1L-GeS in the SnS-type phase, with +4% strain applied along armchair at constant zigzag lattice parameter, initialized polar and then relaxed / PBEsol with spin-orbit coupling (remark: not checked against measurements) / valence band maximum relative to the vacuum above (at 0.74 of the way from Γ to X): -4.876 eV / CB edge position (0.80 of the way from the zone centre to Y) vs. top vacuum level: -3.451 eV
7L-MoS2 in the AbA/BcB/CaC/AbA/BcB/CaC/AbA stacking configuration, stacking notation starts at the bottom, capitals mark anions / rev-vdW-DF2 with spin-orbit coupling (remark: not checked against measurements) / valence band maximum at the Γ point with respect to the top-surface vacuum level: -5.618 eV / layer 1 character of the valence-band maximum (bottom layer = 1): 0.00 % / layer 2 character of the valence-band maximum (bottom layer = 1): 0.00 % / layer 3 character of the valence-band maximum (bottom layer = 1): 1 % / layer 4 character of the valence-band maximum (bottom layer = 1): 7 % / layer 5 character of the valence-band maximum (bottom layer = 1): 28 %
a bilayer of WSSe (S-W-Se from the bottom) on MoSe2 in AbA BaB stacking, sites lettered from the bottom, anions in capitals, strained to a common lattice / r²SCAN+rVV10 (remark: not checked against measurements) / valence band maximum at the Γ point with respect to the top-surface vacuum level: -4.758 eV / layer 1 character of the valence-band maximum (bottom layer = 1): 50 % / layer 2 character of the valence-band maximum (bottom layer = 1): 50 % / conduction band minimum at K relative to the top vacuum level: -3.636 eV / fraction of the CBM state localized on layer 1 from the bottom: 0.00 % / fraction of the CBM state localized on layer 2 from the bottom: 100 %
anti-aligned CdBr2-on-InSe bilayer in the AbbA BaC registry, stacking notation starts at the bottom, capitals mark anions, common in-plane lattice imposed on the layers / HSE06 on r²SCAN+rVV10 geometries (remark: not checked against measurements) / highest valence-band energy minus the top-side vacuum energy, at 0.26 of the way from the Γ point to the K point: -6.420 eV / layer 1 character of the valence-band maximum (bottom layer = 1): 96 % / layer 2 character of the valence-band maximum (bottom layer = 1): 4 % / CBM at Γ vs. vacuum (top surface): -4.045 eV / fraction of the CBM state localized on layer 1 from the bottom: 82 % / fraction of the CBM state localized on layer 2 from the bottom: 18 %
an SnS-type monolayer of GeSe, at +2% strain along the zigzag axis with the other axis held, relaxed from a polar start / DFT (PBEsol) (remark: not checked against measurements) / Ev vs. top-surface vacuum level: -4.546 eV / energy of the conduction band bottom with the top-side vacuum level set to zero: -3.578 eV
vdW heterojunction of 1L PtS2 on 1L HfS2 with antiparallel AbC-BaC stacking order, stacking notation starts at the bottom, capitals mark anions, common in-plane lattice imposed on the layers / rev-vdW-DF2 (remark: not checked against measurements) / Ev vs. top-surface vacuum level: -6.418 eV / energy of the conduction band bottom with the top-side vacuum level set to zero: -5.599 eV
bilayer of MoSSe (Se-Mo-S from the bottom) on MoSSe (S-Mo-Se from the bottom) in AbA BaB stacking, stacking notation starts at the bottom, capitals mark anions / DFT-LDA (remark: not checked against measurements) / Ev vs. top-surface vacuum level: -6.048 eV / energy of the conduction band bottom with the top-side vacuum level set to zero: -4.825 eV
R-type (AbA BcB) heterobilayer of MoSSe atop MoSe2 (S-Mo-Se with S at the interface), stacking notation starts at the bottom, capitals mark anions, common in-plane lattice imposed on the layers / optB86b-vdW (remark: not checked against measurements) / Ev vs. top-surface vacuum level: -4.780 eV / energy of the conduction band bottom with the top-side vacuum level set to zero: -3.944 eV
3-layer stack of MoSi2N4 in AbBcBbA BaAcAaB AbBcBbA stacking, stacking notation starts at the bottom, capitals mark anions / rev-vdW-DF2 (remark: not checked against measurements) / Ev vs. top-surface vacuum level: -5.501 eV / energy of the conduction band bottom with the top-side vacuum level set to zero: -3.831 eV
an antiparallel bilayer of PtS2 on H-MoTe2 in AbA BaC stacking, sites lettered from the bottom, anions in capitals, strained to a common lattice / rev-vdW-DF2 with spin-orbit coupling (remark: not checked against measurements) / VBM at K relative to the vacuum level above: -5.339 eV / layer 1 character of the valence-band maximum (bottom layer = 1): 98 % / layer 2 character of the valence-band maximum (bottom layer = 1): 2 % / CB edge position (0.70 of the way from the zone centre to K) vs. top vacuum level: -4.833 eV / fraction of the CBM state localized on layer 1 from the bottom: 11 % / fraction of the CBM state localized on layer 2 from the bottom: 89 %
anti-aligned PtS2-on-GaS bilayer in the AbbA BaC registry, stacking notation starts at the bottom, capitals mark anions, common in-plane lattice imposed on the layers / HSE06 on r²SCAN+rVV10 geometries (remark: not checked against measurements) / highest valence-band energy minus the top-side vacuum energy, at 0.23 of the way from the Γ point to the K point: -6.609 eV / layer 1 character of the valence-band maximum (bottom layer = 1): 60 % / layer 2 character of the valence-band maximum (bottom layer = 1): 40 % / lowest conduction-band energy referred to the vacuum above (at 0.46 of the way from the zone centre to M): -4.383 eV / fraction of the CBM state localized on layer 1 from the bottom: 2 % / fraction of the CBM state localized on layer 2 from the bottom: 98 %
untwisted double-layer WSe2 with staggered AbA BcB stacking order, out-of-plane pressure of 4 GPa, stacking labeled bottom to top, anions in uppercase / r²SCAN+rVV10 (remark: not checked against measurements) / valence band maximum at the Γ point with respect to the top-surface vacuum level: -5.021 eV / layer 1 character of the valence-band maximum (bottom layer = 1): 46 % / layer 2 character of the valence-band maximum (bottom layer = 1): 54 % / conduction band minimum at K relative to the top vacuum level: -3.798 eV / fraction of the CBM state localized on layer 1 from the bottom: 100 % / fraction of the CBM state localized on layer 2 from the bottom: 0.00 %
AbA BcB-stacked Janus bilayer WSSe (S-W-Se/Se-W-S), stacking notation starts at the bottom, capitals mark anions / DFT-LDA (remark: not checked against measurements) / Ev vs. top-surface vacuum level: -5.916 eV / energy of the conduction band bottom with the top-side vacuum level set to zero: -4.493 eV
5-layer stack of BN in Ab Bc Cb Ac Ca stacking, stacking notation starts at the bottom, capitals mark anions / r²SCAN+rVV10 (remark: not checked against measurements) / highest valence-band energy minus the top-side vacuum energy, at 0.95 of the way from the Γ point to the K point: -6.095 eV / layer 1 character of the valence-band maximum (bottom layer = 1): 0.00 % / layer 2 character of the valence-band maximum (bottom layer = 1): 0.00 % / layer 3 character of the valence-band maximum (bottom layer = 1): 1 % / layer 4 character of the valence-band maximum (bottom layer = 1): 38 % / layer 5 character of the valence-band maximum (bottom layer = 1): 61 %
vdW heterojunction of 1L SnSe2 on 1L HfSe2 with antiparallel AbC-BaC stacking order, stacking notation starts at the bottom, capitals mark anions, common in-plane lattice imposed on the layers / rev-vdW-DF2 with spin-orbit coupling (remark: not checked against measurements) / valence band maximum at the Γ point with respect to the top-surface vacuum level: -5.682 eV / layer 1 character of the valence-band maximum (bottom layer = 1): 97 % / layer 2 character of the valence-band maximum (bottom layer = 1): 3 % / CBM energy at the M point referenced to the top-surface vacuum level: -5.401 eV / fraction of the CBM state localized on layer 1 from the bottom: 32 % / fraction of the CBM state localized on layer 2 from the bottom: 68 %
untwisted double-layer WS2 with staggered AbA BcB stacking order, stacking notation starts at the bottom, capitals mark anions / rev-vdW-DF2 with spin-orbit coupling (remark: not checked against measurements) / valence band maximum at the Γ point with respect to the top-surface vacuum level: -5.576 eV / layer 1 character of the valence-band maximum (bottom layer = 1): 46 % / layer 2 character of the valence-band maximum (bottom layer = 1): 54 % / CB edge position (0.53 of the way from the zone centre to K) vs. top vacuum level: -4.301 eV / fraction of the CBM state localized on layer 1 from the bottom: 62 % / fraction of the CBM state localized on layer 2 from the bottom: 38 %